Relaxed structures from a DFT study of these cases:
- Rh in place of one Ti atom 0.2 Å below the TiN(100) surface
- Rh in place of one Ti atom 2.2 Å below the TiN(100) surface
- Rh in place of one Ti atom 4.2 Å below the TiN(100) surface

They can include metastable forms, forms that only their symmetry keeps from distorting, and reference structures, such as a clean host or a free molecule. Many lattices were held, and may come from another functional. Learned potentials proposed many of the starting structures, and made any amorphous part.

A slab (48 N, 1 Rh and 47 Ti atoms), relaxed in rev-vdW-DF2 with the first 32 atoms held:
96
Lattice="8.4645 0 0 0 8.4645 0 0 0 24.1" pbc="T T F"
N 0 0 5.5
Ti 2.116 0 5.5
N 4.232 0 5.5
Ti 6.348 0 5.5
Ti 0 2.116 5.5
N 2.116 2.116 5.5
Ti 4.232 2.116 5.5
N 6.348 2.116 5.5
N 0 4.232 5.5
Ti 2.116 4.232 5.5
N 4.232 4.232 5.5
Ti 6.348 4.232 5.5
Ti 0 6.348 5.5
N 2.116 6.348 5.5
Ti 4.232 6.348 5.5
N 6.348 6.348 5.5
Ti 0 0 7.616
N 2.116 0 7.616
Ti 4.232 0 7.616
N 6.348 0 7.616
N 0 2.116 7.616
Ti 2.116 2.116 7.616
N 4.232 2.116 7.616
Ti 6.348 2.116 7.616
Ti 0 4.232 7.616
N 2.116 4.232 7.616
Ti 4.232 4.232 7.616
N 6.348 4.232 7.616
N 0 6.348 7.616
Ti 2.116 6.348 7.616
N 4.232 6.348 7.616
Ti 6.348 6.348 7.616
N 0 0 9.742
Ti 2.116 0.003 9.728
N 4.232 0 9.742
Ti 6.348 0.013 9.726
Ti 0.003 2.116 9.728
N 2.116 2.116 9.746
Ti 4.23 2.116 9.728
N 6.348 2.116 9.74
N 0 4.232 9.742
Ti 2.116 4.23 9.727
N 4.232 4.232 9.742
Ti 6.348 4.219 9.726
Ti 0.013 6.349 9.726
N 2.116 6.348 9.74
Ti 4.219 6.349 9.726
N 6.348 6.348 9.683
Ti 6.348 6.348 11.725
N 6.348 0.001 11.827
N 4.235 2.116 11.826
N 8.462 2.116 11.826
N 2.116 4.235 11.826
N 6.348 4.232 11.827
N 0.001 6.348 11.827
N 4.232 6.348 11.827
N 2.116 8.462 11.826
Ti 0 0.001 11.882
Ti 4.232 0.001 11.882
Ti 2.116 2.116 11.891
Ti 6.348 2.116 11.862
Ti 0.001 4.232 11.881
Ti 4.231 4.231 11.881
Ti 2.116 6.348 11.862
N 6.348 6.348 13.774
Ti 4.237 2.116 13.94
Ti 8.459 2.116 13.94
Ti 2.116 4.238 13.94
Ti 6.348 4.322 13.935
Ti 4.323 6.348 13.936
Ti 8.374 6.349 13.936
Ti 6.348 8.374 13.936
Ti 2.116 8.459 13.94
N 2.116 2.116 13.982
N 6.348 2.116 13.984
N 4.239 4.239 13.991
N 8.458 4.239 13.991
N 2.116 6.348 13.984
N 4.239 8.458 13.992
N 8.458 8.458 13.992
Ti 2.116 2.117 15.949
Ti 6.348 2.116 15.961
Ti 4.246 4.246 15.966
Ti 8.451 4.246 15.965
Ti 2.116 6.348 15.961
Ti 4.245 8.451 15.966
Ti 8.451 8.451 15.966
N 6.348 0.056 16.125
N 4.238 2.117 16.126
N 8.459 2.117 16.126
N 2.116 4.238 16.126
N 6.348 4.179 16.124
N 0.055 6.349 16.124
N 4.177 6.349 16.124
N 2.116 8.459 16.126
Rh 6.348 6.351 16.184

A slab (48 N, 1 Rh and 47 Ti atoms), relaxed in rev-vdW-DF2 with the first 32 atoms held:
96
Lattice="8.4645 0 0 0 8.4645 0 0 0 24.1" pbc="T T F"
N 0 0 5.5
Ti 2.116 0 5.5
N 4.232 0 5.5
Ti 6.348 0 5.5
Ti 0 2.116 5.5
N 2.116 2.116 5.5
Ti 4.232 2.116 5.5
N 6.348 2.116 5.5
N 0 4.232 5.5
Ti 2.116 4.232 5.5
N 4.232 4.232 5.5
Ti 6.348 4.232 5.5
Ti 0 6.348 5.5
N 2.116 6.348 5.5
Ti 4.232 6.348 5.5
N 6.348 6.348 5.5
Ti 0 0 7.616
N 2.116 0 7.616
Ti 4.232 0 7.616
N 6.348 0 7.616
N 0 2.116 7.616
Ti 2.116 2.116 7.616
N 4.232 2.116 7.616
Ti 6.348 2.116 7.616
Ti 0 4.232 7.616
N 2.116 4.232 7.616
Ti 4.232 4.232 7.616
N 6.348 4.232 7.616
N 0 6.348 7.616
Ti 2.116 6.348 7.616
N 4.232 6.348 7.616
Ti 6.348 6.348 7.616
N 0 0.003 9.743
N 4.232 0.005 9.735
Ti 0 2.116 9.743
N 2.121 2.116 9.735
Ti 4.232 2.116 9.676
N 6.344 2.116 9.735
N 0 4.229 9.743
Ti 2.114 4.234 9.727
N 4.232 4.228 9.735
Ti 6.35 4.234 9.727
Ti 0 6.348 9.736
N 2.119 6.348 9.743
Ti 4.232 6.348 9.743
N 6.346 6.348 9.743
Ti 2.114 8.463 9.727
Ti 6.35 8.463 9.727
N 2.117 0.001 11.821
Ti 4.232 0.016 11.843
N 6.347 0.001 11.821
N 0 2.116 11.827
Ti 2.133 2.116 11.843
N 4.232 2.116 11.759
Ti 6.332 2.116 11.843
N 2.117 4.231 11.821
Ti 4.232 4.216 11.843
N 6.347 4.231 11.821
N 0 6.348 11.823
N 4.232 6.348 11.827
Ti 0 0.021 11.881
Ti 0 4.211 11.881
Ti 2.137 6.348 11.881
Ti 6.327 6.348 11.881
Ti 0 2.116 13.906
Ti 2.098 4.251 13.928
Ti 6.367 4.251 13.928
Ti 0 6.348 13.928
Ti 4.232 6.348 13.906
Ti 2.098 8.446 13.928
Ti 6.367 8.446 13.928
N 0 0.01 13.98
N 2.093 2.116 14.012
N 6.372 2.116 14.012
N 0 4.222 13.98
N 4.232 4.256 14.012
N 2.126 6.348 13.98
N 6.339 6.348 13.98
N 4.232 8.441 14.012
Rh 4.232 2.116 14.064
Ti 0 0.024 15.956
Ti 4.232 0.051 15.984
Ti 2.167 2.116 15.984
Ti 6.298 2.116 15.984
Ti 0 4.208 15.956
Ti 4.232 4.181 15.984
Ti 2.141 6.348 15.956
Ti 6.324 6.348 15.956
N 2.117 0.001 16.101
N 6.348 0.001 16.101
N 0 2.116 16.126
N 2.117 4.232 16.101
N 6.348 4.232 16.101
N 0 6.348 16.118
N 4.232 6.348 16.125
N 4.232 2.116 16.469

A slab (48 N, 1 Rh and 47 Ti atoms), relaxed in rev-vdW-DF2 with the first 32 atoms held:
96
Lattice="8.4645 0 0 0 8.4645 0 0 0 24.1" pbc="T T F"
N 0 0 5.5
Ti 2.116 0 5.5
N 4.232 0 5.5
Ti 6.348 0 5.5
Ti 0 2.116 5.5
N 2.116 2.116 5.5
Ti 4.232 2.116 5.5
N 6.348 2.116 5.5
N 0 4.232 5.5
Ti 2.116 4.232 5.5
N 4.232 4.232 5.5
Ti 6.348 4.232 5.5
Ti 0 6.348 5.5
N 2.116 6.348 5.5
Ti 4.232 6.348 5.5
N 6.348 6.348 5.5
Ti 0 0 7.616
N 2.116 0 7.616
Ti 4.232 0 7.616
N 6.348 0 7.616
N 0 2.116 7.616
Ti 2.116 2.116 7.616
N 4.232 2.116 7.616
Ti 6.348 2.116 7.616
Ti 0 4.232 7.616
N 2.116 4.232 7.616
Ti 4.232 4.232 7.616
N 6.348 4.232 7.616
N 0 6.348 7.616
Ti 2.116 6.348 7.616
N 4.232 6.348 7.616
Ti 6.348 6.348 7.616
N 2.116 6.348 9.614
Ti 2.116 0 9.731
Ti 0.006 2.116 9.732
N 2.116 2.116 9.749
Ti 4.226 2.116 9.732
N 6.348 2.116 9.746
Ti 2.116 4.232 9.731
Ti 6.348 4.238 9.732
Ti 0 6.348 9.731
Ti 4.232 6.348 9.731
N 6.348 6.348 9.749
Ti 6.348 8.459 9.732
N 0.002 4.234 9.752
N 4.231 4.234 9.752
N 0.002 8.463 9.752
N 4.231 8.463 9.752
Rh 2.116 6.349 11.702
N 0.008 2.116 11.824
N 4.224 2.116 11.825
N 6.348 4.241 11.824
N 6.348 8.456 11.824
N 2.116 0.031 11.852
Ti 4.24 0.008 11.889
Ti 8.457 0.008 11.889
Ti 2.116 2.116 11.885
Ti 6.349 2.116 11.886
N 2.116 4.201 11.852
Ti 4.24 4.224 11.889
Ti 8.457 4.224 11.889
N 4.264 6.348 11.852
Ti 6.349 6.348 11.885
N 8.433 6.348 11.852
Ti 0.029 2.116 13.931
Ti 4.203 2.116 13.931
Ti 2.116 4.233 13.942
Ti 6.348 4.261 13.931
Ti 0.001 6.348 13.942
Ti 4.232 6.348 13.941
Ti 6.348 8.435 13.931
Ti 2.116 8.464 13.942
N 2.116 2.116 13.984
N 6.349 2.116 13.995
N 0.002 4.234 13.996
N 4.23 4.234 13.996
N 6.349 6.348 13.984
N 0.002 8.462 13.996
N 4.23 8.462 13.996
N 2.116 6.348 14.197
Ti 4.235 0.003 15.974
Ti 8.462 0.003 15.973
Ti 2.116 2.116 15.968
Ti 6.348 2.116 15.956
Ti 4.235 4.23 15.974
Ti 8.462 4.229 15.974
Ti 6.349 6.348 15.968
N 6.349 -0.001 16.131
N 0.001 2.116 16.131
N 4.232 2.116 16.131
N 6.349 4.233 16.131
Ti 2.116 6.348 16.106
N 2.116 4.234 16.153
N 0.002 6.348 16.152
N 4.231 6.348 16.153
N 2.116 8.463 16.153
